Calculated properties

r²SCAN run on wurtzite AlN, zinc-oxygen pair (Zn_Al–O_N), charge 0 finished: mean Bader charge on 2 Al atoms at 3.9 Å from the defect centre = 2.41 e